DFT results

* Br6 Ce1 Cs1 Hg1 [No. 149]: r2SCAN+rVV10 Cs 5p electron count per atom (filled states) 6.0, normalized first moment of the occupied Cs 5p projected density of states about the VBM -8.33 eV, Ce 5d electron count per atom (filled states) 1.6, Ce 4f electron count per atom (filled states) 1.2, normalized first moment of the occupied Ce 4f projected density of states about the VBM -0.28 eV, Hg 5d electron count per atom (filled states) 10